{"formula": "Mo(110)-(2×1)-O (θ = 1/2, 3-fold hollow sites)", "case": "surface Mo atom (bonded to O and 10 Mo, and to N of the adsorbate; 1.1 Å below the adsorbate-free surface's top heavy atom; one of 2 alike) beside intact adsorbed Zr(NMe2)4, coverage 0.89 per nm²", "xc": "r2SCAN ΔSCF on r2SCAN+rVV10 geometries", "remark": "its lab check passed, but had no case like this; partly dissociated, with a bond stretched by over 18%", "core-level Mo 3d5/2 binding energy (from the Fermi level, calibrated to one measured line) [eV]": 228.19, "core-level Mo 3d5/2 binding-energy shift (relative to the substrate's own line) [eV]": 0.29, "initial-state part of the Mo 3d5/2 shift (relative to the substrate's own line) [eV]": 0.41, "final-state (screening) part of the Mo 3d5/2 shift (relative to the substrate's own line) [eV]": -0.12}